First-principles data

crystal & space group & system & functional & relative coherence contribution to the lattice thermal conductivity at 300 K (BTE, r2SCAN, one element's mass changed) [%] & 4-phonon to total scattering rate ratio τ$_{4ph}$⁻¹/τ$_{tot}$⁻¹ for heat-carrying modes with one element's mass rescaled (phonon BTE, r2SCAN, 300 K) [%] & mean free path above which phonons carry half of the heat at 300 K (Boltzmann transport equation, r²SCAN, altered mass for one element) [nm] & r2SCAN phonon thermal conductivity in the a direction at 300 K from Boltzmann transport theory with one element's mass artificially altered [W m-1 K-1] & b-axis lattice thermal conductivity at 300 K (BTE, r2SCAN) with the atomic mass of one element changed [W m-1 K-1] & c-axis lattice thermal conductivity at 300 K from the Boltzmann transport equation in r2SCAN with the atomic mass of one element altered [W m-1 K-1] \\
\hline
cubic ordered Mg$_{0.25}$Cd$_{0.75}$S & P-43m & temperature: 300, mass of: Cd, mass: 200.6 & Boltzmann equation in r2SCAN, with Cd's mass set to 200.6 & 1.62 & 24.4 & 139.1 & 6.96 & 6.96 & 6.96 \\
monoclinic Be$_{2}$CaTe$_{3}$ & Cc & temperature: 300, mass of: Ca, mass: 12.0 & Boltzmann equation in r2SCAN, with Ca's mass set to 12 & 3.85 & 5.1 & 55.0 & 2.71 & 2.72 & 3.70 \\